DFT results

* (2 1 0) Ba4MgSb3O12 surface (Im-3m, no. 229): r2SCAN E_vac − E_F 3.37 eV
* (11-22) Ta5Ga3C surface (P63/mcm, no. 193): r2SCAN E_vac − E_F 4.39 eV
* (1 1 0) Zr2NbAl surface (Cmcm, no. 63): r2SCAN E_vac − E_F 3.79 eV
* (1 1 0) Lu5Pb3Ge surface (C2/m, no. 12): r2SCAN E_vac − E_F 3.66 eV
* (01-11) VMo2 surface (P-3m1, no. 164): r2SCAN E_vac − E_F 4.63 eV
* (0 0 1) B19 MoIr surface (Pmma, no. 51): r2SCAN E_vac − E_F 5.02 eV
* (0 0 1) CsZn2As2 surface (I4/mmm, no. 139): r2SCAN E_vac − E_F 1.62 eV
* Ti5Sn3 (P63/mcm), (10-12) surface: r2SCAN E_vac − E_F 4.28 eV
* (1 1 2) ScTc2SiC surface (Cmcm, no. 63): r2SCAN E_vac − E_F 4.33 eV
* (10-10) ZnAl5As6 surface (P31m, no. 157): r2SCAN E_vac − E_F 5.74 eV
* PtGe2 (Fm-3m), (111) surface: r2SCAN E_vac − E_F 4.41 eV
* (11-23) Mn2Co4InSn surface (R-3m, no. 166): r2SCAN E_vac − E_F 4.24 eV
* (0 0 1) ZrTiTe4 surface (P2/m, no. 10): r²SCAN+rVV10 E_vac − E_F 5.05 eV
* (1 0 3) Fe2NiBe2Ga surface (P4/mmm, no. 123): r2SCAN E_vac − E_F 4.89 eV
* (01-12) Ir3B2 surface (R-3c, no. 167): r2SCAN E_vac − E_F 5.15 eV
* (1 0 -1) SrOs2RhIrB4 surface (P2, no. 3): r2SCAN E_vac − E_F 2.77 eV